Simulation summary

Fe6Co2PdNi3 [P2/m], neutral Ni-on-Fe antisite (next to 3 Co, 4 Fe, 3 Ni and 2 Pd), 24-atom cell, from the pure elements | TM (remark: doubtful: it includes the strain energy of another functional's geometry) | formation energy E_f -0.20 eV
TaNb2Mo5 [I4/mmm], neutral H in an interstitial position, 32-atom supercell, elemental reference states | HSE (remark: doubtful: it includes the strain energy of another functional's geometry) | formation energy E_f -0.23 eV
Hg2Zn4S5Se [P3m1], neutral Hg vacancy (site 2 of 2), 36-atom cell, from the pure elements | MACE-MPA-0+D3(BJ) (machine-learned potential) | formation energy E_f 2.01 eV
Ba5Bi2O2 [P4/mmm], neutral Ba vacancy (14-fold site), 36-atom supercell, elemental reference states | r²SCAN (remark: doubtful) | formation energy E_f 4.34 eV